Computed values

1. Sr2MgAsP [Cmc21]: r2SCAN+rVV10 and r2SCAN averaged LO-phonon energy E_LO 30 meV
2. Cs2PSe5 [P-1], holes in the valence band: r2SCAN + SOC (PF/τ)_max (300 K) 5.2 ×10¹⁰ W/(m K² s), (PF/τ)_max (600 K) 5.8 ×10¹⁰ W/(m K² s), (PF/τ)_max (900 K) 6.3 ×10¹⁰ W/(m K² s)
3. Ba4GeP [P4/mmm]: DFT-r2SCAN root-mean-square displacement of barium along the c axis at 298 K 0.134 angstrom, root-mean-square displacement of barium perpendicular to the c axis at 298 K 0.138 angstrom, root-mean-square displacement of germanium along the c axis at 298 K 0.122 angstrom, root-mean-square displacement of germanium perpendicular to the c axis at 298 K 0.125 angstrom, root-mean-square displacement of phosphorus along the c axis at 298 K 0.118 angstrom, root-mean-square displacement of phosphorus perpendicular to the c axis at 298 K 0.122 angstrom
4. PaCl4 [I41/amd]: r2SCAN+rVV10 and HSE06 static k value 11.4